{"compound": "ScGaN2", "space_group": "Cm", "system": "neutral Sc-on-Ga antisite, under +1% of biaxial strain in the (11-20) plane, 32-atom cell, from the pure elements", "method": "SevenNet-0 (machine-learned potential)", "energy of formation [eV]": -2.8}
{"compound": "Mo₂SSe₃", "space_group": "P3m1", "system": "neutral point defect S_Se (site 1 of 3), vs. pure elements, 24 atoms/cell", "method": "rev-vdW-DF2", "energy of formation [eV]": -0.6}
{"compound": "Zn₄SSeTe₂", "space_group": "P3m1", "system": "neutral point defect V_Zn (next to 3 S and 1 Te), vs. pure elements, 32 atoms/cell", "method": "DFT-r2SCAN", "remark": "doubtful", "energy of formation [eV]": 2.8}
{"compound": "tetratantalum hafnium pentacarbide (HfTa₄C₅)", "space_group": "C2/m", "system": "neutral point defect Nᵢ, vs. pure elements, 30 atoms/cell", "method": "SevenNet-l3i5 (machine-learned potential)", "energy of formation [eV]": 3.2}
{"compound": "Ge₃Si₅", "space_group": "P3m1", "system": "neutral point defect V_Ge (site 1 of 3), 32-atom cell, Ge-rich growth conditions", "method": "SevenNet-l3i5 (machine-learned potential)", "energy of formation [eV]": 2.6}
{"compound": "MoPO₅", "space_group": "P4/n", "system": "neutral point defect V_O (1-fold site), vs. pure elements, 28 atoms/cell", "method": "DFT-r2SCAN", "energy of formation [eV]": 4.2}
{"compound": "In₂AlP₂As", "space_group": "P3m1", "system": "neutral point defect P_In (next to 3 As and 1 P), vs. pure elements, 24 atoms/cell", "method": "PET-OMat-S (machine-learned potential)", "energy of formation [eV]": 1.7}
{"compound": "In₃GaO₆", "space_group": "R3", "system": "neutral point defect Ga_In (site 1 of 3), vs. pure elements, 40 atoms/cell", "method": "MACE-MPA-0+D3(BJ) (machine-learned potential)", "energy of formation [eV]": -0.3}
{"compound": "Al₄AsSb₂P", "space_group": "Pm", "system": "neutral point defect As_P, vs. pure elements, 32 atoms/cell", "method": "vdW-DF", "remark": "doubtful: it includes the strain energy of another functional's geometry", "energy of formation [eV]": 0.3}
{"compound": "NbWMo₂S₈", "space_group": "P3m1", "system": "neutral point defect V_S (site 5 of 8), vs. pure elements, 36 atoms/cell", "method": "rev-vdW-DF2", "remark": "doubtful: it includes the strain energy of another functional's geometry", "energy of formation [eV]": 3.3}
{"compound": "SnGe₇Si₄", "space_group": "P3m1", "system": "neutral point defect V_Ge (site 2 of 7), vs. pure elements, 36 atoms/cell", "method": "DFT-PBEsol", "energy of formation [eV]": 0.7}
{"compound": "TaWC₂", "space_group": "P-6m2", "system": "neutral point defect Ta_W, vs. pure elements, 32 atoms/cell", "method": "DFT-PBE", "remark": "doubtful: it includes the strain energy of another functional's geometry", "energy of formation [eV]": -1.1}